- α-NaFeO2 (R-3m): optB86b-vdW (remark: not the ground state) DOS at E<sub>F</sub> 0.809 states/eV per atom, avg. Fermi velocity v<sub>F</sub> 1.185 10⁵ m/s, DOS spin polarization near E<sub>F</sub> 9.31 %, maximum local spin moment 3.850 Bohr magnetons; vs observed: NaFeO2 (β, Pna21): ordered moment = 4.2 μB (for Fe, 290 K)
- orthorhombic cobalt monosilicide (Pmmn, no. 59): DFT (PBEsol) DOS at E<sub>F</sub> 0.688 states/eV per atom, avg. Fermi velocity v<sub>F</sub> 2.650 10⁵ m/s, DOS spin polarization near E<sub>F</sub> 15.65 %, maximum local spin moment 0.371 Bohr magnetons